Q: What does r2SCAN with HSE06's shift give for a-Ge–As–Te–Se (20 at.% Ge, 7 at.% As, 44 at.% Te and 29 at.% Se) (remark: a learned potential made the glass; this method failed a lab check: Tauc gap, between like materials)?
A: The theoretical E_g (Tauc) is 1.005 eV.

Q: What does r2SCAN with HSE06's shift give for amorphous hafnium aluminum tantalum oxide (Al/(Hf+Al+Ta) = 0.29, Ta/(Hf+Al+Ta) = 0.25) (remark: a learned potential made the glass)?
A: The theoretical E_g (Tauc) is 5.004 eV and the n at 633 nm is 2.015.

Q: What does r2SCAN with HSE06's shift give for amorphous zirconium yttrium lanthanum oxide (Y/(Zr+Y+La) = 0.33, La/(Zr+Y+La) = 0.3) (remark: a learned potential made the glass)?
A: The theoretical E_g (Tauc) is 5.215 eV and the n at 633 nm is 2.084.

Task: estimate the r2SCAN with HSE06's shift result for a-HfYON (21.2 at.% Hf, 19.6 at.% Y, 33.7 at.% O and 25.4 at.% N) (remark: a learned potential made the glass).
Answer: theoretical E_g (Tauc) 3.419 eV and n at 633 nm 2.344

Q: What does r2SCAN with HSE06's shift give for amorphous silicon strontium oxide (Sr/(Si+Sr) = 0.3) (remark: a learned potential made the glass)?
A: The theoretical E_g (Tauc) is 6.181 eV and the n at 633 nm is 1.572.

Q: What does r2SCAN with HSE06's shift give for amorphous zirconium titanium niobium oxide (Ti/(Zr+Ti+Nb) = 0.31, Nb/(Zr+Ti+Nb) = 0.12) (remark: a learned potential made the glass)?
A: The theoretical E_g (Tauc) is 4.316 eV and the n at 633 nm is 2.259.

Task: estimate the r2SCAN with HSE06's shift result for amorphous As15Ge10Se75 (remark: a learned potential made the glass; this method failed a lab check: Tauc gap, between like materials).
Answer: theoretical E_g (Tauc) 1.658 eV

Q: What does r2SCAN with HSE06's shift give for amorphous titanium hafnium yttrium oxide (Hf/(Ti+Hf+Y) = 0.25, Y/(Ti+Hf+Y) = 0.1) (remark: a learned potential made the glass)?
A: The theoretical E_g (Tauc) is 4.226 eV and the n at 633 nm is 2.279.

Task: estimate the r2SCAN with HSE06's shift result for amorphous Sb54Se46 (remark: a learned potential made the glass; this method failed a lab check: Tauc gap, between like materials).
Answer: theoretical E_g (Tauc) 0.622 eV

Q: What does r2SCAN with HSE06's shift give for amorphous Al58P24Si18 oxide (remark: a learned potential made the glass)?
A: The theoretical E_g (Tauc) is 6.661 eV and the n at 633 nm is 1.539.

Q: What does r2SCAN with HSE06's shift give for amorphous zirconium titanium silicon hafnium oxide (Zr0.58Ti0.26Si0.11Hf0.05O2) (remark: a learned potential made the glass)?
A: The theoretical E_g (Tauc) is 4.460 eV and the n at 633 nm is 2.158.

Task: estimate the r2SCAN with HSE06's shift result for a-Ge–Sb–Te (40 at.% Ge, 21 at.% Sb and 39 at.% Te) (remark: a learned potential made the glass; this method failed a lab check: Tauc gap, between like materials).
Answer: theoretical E_g (Tauc) 0.466 eV